First-principles data

[BEEF-vdW] monoclinic Sc5HfN6 in C2/m: density of states N(E) averaged over approximately EF ± 0.4 eV = 0.128 states/eV per atom
[DFT-PBEsol] tetragonal Pt2Ag in I4/mmm: density of states N(E) averaged over approximately EF ± 0.4 eV = 1.045 states/eV per atom